amorphous SiO2 with 4.1 OH per nm², reaction [C6H4N3]* + MoO2Cl2 → Cl* + [C6H4N3]MoO2Cl at a full inhibitor layer of benzotriazole (bound by benzotriazole + OH* → C6H4N3* + H2O; 2.1 per nm²), less one molecule per cell,, 1.45 nm² cell by ωB97M-V//r2SCAN+rVV10 (remark: not checked against measurements; an unconfirmed saddle; one patch of a glass that a learned potential made; the reference layer relaxed to a lower form; the slab has a lower form) -> transition-state energy (relative to the separated reactants) 0.60 eV, activation barrier (from the adsorbed state) 1.53 eV
amorphous Si3N4, surface groups: 4.3 NH2/nm² + 4.3 NH/nm², reaction [C5H7O2]* + HfCp(NMe2)3 → NMe2* + [C5H7O2]Hf(C5H5)(NMe2)2 (HfCp(NMe2)3 = (cyclopentadienyl)tris(dimethylamido)hafnium) at a full inhibitor layer of acetylacetone (enol) (bound by Hacac + NH2* → C5H7O2* + NH3; 3.4 per nm²), less one molecule per cell,, 1.16 nm² supercell by optB88-vdW//r2SCAN+rVV10 (remark: not checked against measurements; from a constrained structure, not a true saddle; its edge-sharing tetrahedra may be unusually reactive; one patch of a glass that a learned potential made; the slab has a lower form) -> transition-state energy (relative to the separated reactants) 3.26 eV, activation barrier (from the adsorbed state) 4.42 eV